Simulation summary

TM gives cubic LaFeO<sub>3</sub> (remark: doubtful) an energy relative to the P4/mbm structure of 4.020 meV/atom.